DFT results

Crystal & Space group & expt. & Method & Remark & Result \\
\hline
CaO8Zn7 & P3m1 & - & r2SCAN, of the electrons alone, at long wavelengths & - & refractive index anisotropy (Δn) 0.004; RI 2.039 \\
N4Ti4W & I4/m & - & DFT-r2SCAN & - & atomic volume 10.4 Å³/atom \\
MoO4Sc & Pbcn & - & DFT-r2SCAN & without LO-TO splitting & highest Γ-point phonon frequency 755 1/cm \\
Al2SiO5 & Pnnm & thermal conductivity 7.57 W/(m K) (andalusite, polycrystal, 298 K) & DFT-r2SCAN & - & a-axis lattice thermal conductivity at 300 K (r2SCAN, phonon BTE) 7.53 W/(m·K); lattice contribution to the thermal conductivity along b at 300 K (Boltzmann transport, r2SCAN meta-GGA) 12.96 W/(m·K); phonon thermal conductivity along the c axis at 300 K from r2SCAN Boltzmann transport calculations 14.72 W/(m·K); κ-weighted median phonon MFP (r2SCAN, BTE, 300 K) 49.3 nm; average LTC at 300 K excluding isotope scattering, from r2SCAN Boltzmann transport calculations 11.79 W/(m·K); proportion of heat-carrying phonon scattering due to four-phonon interactions in an r2SCAN BTE calculation at 300 K 7.1 % \\
CdI2-type zirconium diselenide & - & - & vdW-DF3-opt2 & - & magnetization M 0.00 μB/atom \\
GdZn2 & Imma & - & DFT-r2SCAN & - & maximum magnetic moment on an individual atom 7.25 μ_B; magnetization 1.50 T; absolute spin polarisation at the Fermi level 14 %; magnetic energy difference ΔE = E_other − E_FM (lowest-energy other order) 11 meV per magnetic atom \\
Lu3Sc & P63/mmc & - & DFT-r2SCAN & - & maximum magnetic moment on an individual atom 0.52 μ_B; magnetization 0.25 T; absolute spin polarisation at the Fermi level 12 %; magnetic energy difference ΔE = E_other − E_FM (lowest-energy other order) 12 meV per magnetic atom \\
lithium diselenide (Li2Se2) & P63/mmc & - & DFT-r2SCAN & - & magnetization M 0.00 μB/atom \\